Ca2SiS4 (Fddd) was studied in DFT-HSE06, where its computed least direct gap equals 3.88 eV and its computed band gap with spin-orbit coupling equals 3.72 eV.
Within DFT-HSE06, Pb3As2O8 (#166) is found to have a computed least direct gap of 4.40 eV, a computed band gap with spin-orbit coupling of 3.89 eV and a computed least direct gap with spin-orbit coupling of 4.02 eV.
Within DFT-HSE06, C11H20AuClN2 (C2/c) is found to have a computed least direct gap of 5.37 eV, a computed band gap with spin-orbit coupling of 5.18 eV and a computed least direct gap with spin-orbit coupling of 5.25 eV.
BaCo3V2O8(OH)2 (R-3m) was studied in DFT-HSE06, where its computed least direct gap equals 3.83 eV.